Computed values

formula  symmetry  case  functional  remark  result
ZnO  -  B dopant on an O site, net charge +3, off-centre B in the optimised geometry, akin to an interstitial with an adjacent vacancy  HSE06 (partly with r2SCAN force constants) + T-matrix  not checked against measurements; the defect's scattering is probably a little low; a charged defect's resonance can depend on the cell's size; from a small supercell, whose images affect the defect strongly; the force constants are rough  minimum resonant phonon-scattering frequency, sharp or broad, from the phase shifts δ(ω) 1.6 THz
scission of the Sn-O linkage in Sn(OH)3-OSn(OH)2CH3, a cluster model for a tin-oxo photoresist, by the HF2⁻ anion in water  -  3 additional explicit waters, etchant concentration 1 mol/L, via initial coordination of the entering group to the metal  LC-ωPBE-D3(BJ)/SMD//B3LYP-D4  this method missed its lab check; the metal has fewer neighbors than in many solids, so may react far more easily than its film; the metal may hold too few waters; ωB97M-V's barriers on metals are below measured ones; forms with a further bridge, which can be much lower, were left out  Gibbs free energy barrier at 25 °C (largest rise from the reactants or any preceding minimum) 47.2 kJ/mol; base-10 logarithm of the per-bond Eyring rate in s⁻¹ at 25 °C and an etchant concentration of 1 mol L⁻¹ 4.5
beta-Ga2O3 (010) (clean surface)  -  surface Ga atom (bonded to 3 O, and to F of the adsorbate; 0.1 Å below the adsorbate-free surface's top heavy atom; one of 2 alike) beside reacted WF6 (split into F5W (on Ga and O) and F (on Ga)), 0.73 nm⁻² coverage  HSE06 ΔSCF on r2SCAN+rVV10 geometries  its lab check passed, but had no case like this; the surface is metastable, as it has a lower form; other products may be lower  XPS chemical shift of Ga 2p3/2 from the substrate component 0.09 eV
Ta substituting for W at the (103)[010] symmetric tilt grain boundary in C11b WSi2  -  substituting for W 2.0 Å from the boundary plane, one solute atom per 1.00 nm²  DFT (r2SCAN)  not checked against measurements  energy change on moving the solute from a substitutional site in bulk WSi2 to the segregation site -0.10 eV
rhombohedral LaAlO3  R-3c  N on O's site next to a vacancy of La, charge +2, atom: Al with 5 O at 1.77 to 1.89 Å, 2.1 Å from the defect  HSE06 ΔSCF on r2SCAN geometries  such values missed their lab check, which had only other elements  Al 2p core-level binding energy shift from the defect-free crystal 0.35 eV
GaN  -  B–N defect pair (B(Ga)–N(i)), charge +3, Cs symmetry, local vibrational mode: the 2nd highest of 13  DFT (r2SCAN)  -  Δω_harm (¹¹B→¹⁰B at defect B) 38.7 1/cm
H/Si(100)-(2×1) at 1 ML coverage (one H on each dimerized Si)  -  band of the umbrella of CH3 bonded to C (mixed with the wag of CH2 bonded to C and N; one mode per cell) at the reacting site after the step Si-H* + Hf(NEtMe)4 → Si-NEtMe* + HfH(NEtMe)3, simulation cell of 1.2 nm²  r2SCAN+rVV10  not checked against measurements; the product may have lower forms  IR intensity per cell with the field normal to the surface 14 km/mol
interstitial O near the interface of Al2O3 on GaN(0001)  -  3.2 Å into the GaN from interface 1, the Ga face, (0001), of GaN against Al2O3, bonded to 4 Ga at charge +2, bonded to 2 Ga + 1 N at charge 0  DFT (r2SCAN)  one site in one model; includes a wider rearrangement of the stack; the defect moves or rebonds away from this site; the same calculation in HSE06 missed its lab check  ε(+2/0) − E_VBM, GaN 0.69 eV
the reaction Ni(EtCp)2(g) + 2 SiH3N(CH3)2(g) → NiSi2(s) + 2 cyclo[C(CHCH3)CHCHCHCH](g) + 2/7 cyclo[C(CCH2)CHCHCHCH](g) + 2 HCN(g) + 57/7 H2(g)  -  -  ωB97M-V with measured sublimation enthalpies and rev-vdW-DF2's formation energy of the solid  this method missed its lab check  enthalpy change of the reaction at 298 K 5.46 eV
monoclinic ZrO2  P21/c  Al on Zr's site next to N on O's site, charge +3, spin 1/2, on the O site with 3 Zr at a mean 2.09 Å, about C1 symmetry, nucleus: Zr with 6 O at 2.01 to 2.28 Å and 1 N at 2.86 Å, 2.86 Å from the atom with the most spin  r2SCAN on HSE06 geometries  -  ⁹¹Zr nuclear quadrupole coupling constant (NQCC) 57.0 MHz; site spin magnetisation (Voronoi-cell integration) 0.017 electrons
SiH(NMe2)3 adsorbed on bare Al(111)  -  coverage 0.91 per nm², intact  r2SCAN+rVV10  -  E_def(surface) 0.00 eV; adsorbate distortion energy 0.03 eV; adsorbate-surface interaction energy E_int at the adsorbed geometry -0.71 eV; ΔEc,nl on adsorption (nonlocal dispersion term) -0.48 eV
reaction Ti(NH2)Cp2* → TiCp2(NH)* + H* on N/Ti-terminated TiN(100)  -  -  harmonic transition-state theory on optB88-vdW//rev-vdW-DF2  the same calculation in rev-vdW-DF2 missed its lab check on barriers  log10 of the rate constant of the forward reaction in s⁻¹ at 200 °C 3.2; log10 of the rate constant of the forward reaction in s⁻¹ at 300 °C 4.9; log10 of the rate constant of the forward reaction in s⁻¹ at 400 °C 6.1; log₁₀(k_−1/s⁻¹), reverse step, per site with θ = 1 for each reacting adsorbate, T = 300 °C 6.2
an extra Ta atom in amorphous SiO2  -  charge 0, mean over cells  r2SCAN+rVV10 on r2SCAN geometries  not checked against measurements; a learned potential made the glass; a lower path may be missing  Em (10 Å, from lowest-energy site) 3.68 eV
polar orthorhombic (Pca21) HfO2 with Nd on 6.25% of the cation sites and compensating vacancies on 1.56% of the O sites  -  (111) film at +2% biaxial strain, one quasi-random Hf30Nd2O63 cell, lowest unconstrained path found for polarization reversal in 32 formula units  r2SCAN+rVV10  4f levels left out  VTS per cation 34.17 Å³; calculated electronic band gap (at the transition state) 4.0 eV
amorphous InGaZnO_x (In/Ga/Zn molar ratio 2/1/1)  -  O atom (neighbours Ga at 1.95 Å (which has 5 O), Zn at 2.01 Å (4 O), In at 2.14 Å (6 O), Zn at 2.17 Å (6 O)), defect-free, melt-quenched sample 8, broadened by 1 eV, energy scale aligned to the experimental peak of ZnO  r2SCAN with half a core hole  not checked against measurements; a learned potential made the glass  peak absorption cross section at the oxygen K edge (1st peak out of 3) 1.34 Mb; σ_abs at O K-edge peak 2 of 3 0.99 Mb; O K-edge XANES peak cross-section (peak 3 of 3) 0.34 Mb
unsupported 8-cation-layer Hf0.5Zr0.5O2 (100) slab cleaved from the tetragonal P42/nmc phase  -  indices in the a, b, c = 3.6, 3.6, 5.2 Å setting, Hf/Zr alternating plane by plane, after adsorption of 3 HCl per side per 37 Å² cell  r2SCAN+rVV10  not checked against measurements  avg. bond length of surface Cl (bound to 1 cation) 2.47 angstrom; average Bader charge of surface Cl bonded to 1 cation -0.66 e; average bond length of 3-fold coordinated surface Cl 2.79 angstrom; mean Bader charge of 3-coordinate chlorine at the surface -0.71 e; average bond length of 3-fold coordinated surface O 2.09 angstrom; mean Bader charge of 3-coordinate oxygen at the surface -1.30 e